Computed values

Crystal  System  Method  Remark  Result
Si  Y at an interstitial site (Y_i), charge 0, spin 3/2, about Td symmetry, nucleus: Si with 4 Si at 2.35 Å, 5.97 Å from the atom with the most spin, mean of 12 alike  PBEsol on HSE06 geometries  the ground state is unsure; probably depends on the cell's size  local spin population from Voronoi analysis 0.011 electrons
AlClBr⁻ + Cl dissociation channel of electron attachment to an isolated AlCl2Br molecule  -  CCSD(T)//ωB97X-D3(BJ)  not checked against measurements  thermochemical threshold at 0 K 2.50 eV
AlCl3 on F-terminated monoclinic HfO2(-111), 18.3 F per nm²  coverage 0.76 per nm², intact  r2SCAN+rVV10  not checked against measurements; the surface is metastable, as it has a lower form; a bond of the surface opens  adsorption energy with respect to 1/2 Al2Cl6(g) -0.82 eV
OH/NH-terminated β-Si3N4(0001) (6.0 OH nm⁻², 6.0 NH nm⁻²)  band of the bend of NH bonded to two Si (mixed with the torsion of OH bonded to Si; bend of OH bonded to Si; the lower in wavenumber of 2 such; 9 modes per cell), 1.5 nm² cell  DFT-PBEsol  such values missed their lab check in r2SCAN+rVV10  ω_harm (intensity-weighted mean) 850 1/cm
amorphous InGaZnO4 of low density (4.75 g/cm³)  O atom (neighbours Ga at 2.03 Å (which has 5 O), In at 2.09 Å (5 O), In at 2.16 Å (4 O), Zn at 2.21 Å (4 O)), defect-free, quenched sample 1, 1 eV broadening, energy scale calibrated to ZnO's measured peak  r2SCAN with a full core hole  such values missed their lab check; a learned potential made the glass  O K-edge onset energy (σ = 0.25 Mb) 531.84 eV; center of gravity of the O K-edge absorption from 528 to 548 eV 538.34 eV; photon energy of the 1st of 4 absorption maxima at the oxygen K edge 533.6 eV; O K-edge photoabsorption peak location (no. 2 of 4) 536.3 eV; photon energy at the 3rd of 4 O K-edge absorption maxima 538.0 eV; O K-edge NEXAFS peak position (4th of 4) 545.8 eV
F_O in amorphous In-Ga-Zn-O (In:Ga:Zn = 2:2:1)  at an O site originally bonded to In at 2.12 Å, Zn at 2.13 Å, In at 2.19 Å, In at 2.25 Å  HSE06 (relaxed in HSE06)  a learned potential made the glass; not checked against measurements; one site in one model; includes a lasting rearrangement of the glass  (+/-) thermodynamic transition level below the conduction band edge -0.92 eV
bare (110) face of molybdenum  reaction GaMe3 → GaMe2* + Me* (GaMe3 = trimethylgallium), 1.12 nm² cell  optB88-vdW//r2SCAN+rVV10  not checked against measurements  energy of the adsorbed products relative to the separated reactants -2.48 eV
gaseous Mo(iPrCp)H⁻  sextet, anion of: hydrido(isopropylcyclopentadienyl)molybdenum  PBE0-D3(BJ)//ωB97X-D3(BJ)  a ground state's spin is unsure  sextet-to-doublet electronic energy change 0.30 eV; E_elec(S = 3/2) − E_elec(S = 5/2) 0.36 eV